Task: estimate the PBEsol result for S-site As (site 2 of 2) in a sheet of Mo₂S₂SeTe (12.5% As doping) (remark: doubtful).
Answer: work function Φ 4.99 eV

Task: estimate the mBEEF result for the (1 1 0) surface plane of Hf₂ZrNi (space group P4/mmm, No. 123) (4.5 Å slab).
Answer: work function Φ 3.96 eV

Task: estimate the PBEsol result for the (11-20) surface of BaPdP (space group P-6m2) (6.2 Å film).
Answer: work function Φ 3.01 eV

Q: What does r2SCAN give for the (112̄0) surface plane of SrCu₂Sn (space group P6₃/mmc, No. 194) (8.8 Å slab)?
A: The work function Φ is 3.59 eV.

Q: What does HISS give for the (1 0 0) surface plane of TaPd₃ (space group Pmmn, No. 59) (6.8 Å slab)?
A: The work function Φ is 4.78 eV.

Task: estimate the SOGGA result for the (112̄0) surface plane of Co₃PdNi₂ (space group P3m1, No. 156) (5.1 Å slab).
Answer: work function Φ 4.46 eV

Q: What does SOGGA give for the (010) surface of Ca2Mg3Au2Ga (space group Cm) (6.5 Å film)?
A: The work function Φ is 3.28 eV.

Task: estimate the HSE06 result for the (1 1 0) surface plane of Ti₂Ru₅Al₃ (space group P2/m, No. 10) (8.3 Å slab).
Answer: work function Φ 3.67 eV

Q: What does r2SCAN give for the (11-20) surface of Ti2WMoC4 (space group R3m) (7.6 Å film)?
A: The work function Φ is 3.96 eV.

Task: estimate the HSE06 result for the (10-10) surface of Mg2PdGa3 (space group P63/mmc) (9.0 Å film).
Answer: work function Φ 3.87 eV

Q: What does r2SCAN give for a (001) film of Nb₂Co₇ (about 12 Å thick, with nickel in place of the outermost cobalt) (remark: doubtful)?
A: The work function Φ is 4.77 eV.

Task: estimate the AM05 result for the (100) surface of MoNi8 (space group I4/mmm) (14.9 Å film) (remark: doubtful: the cells may be in different spin or electronic states, so their differences needn't come from the stated change).
Answer: work function Φ 4.52 eV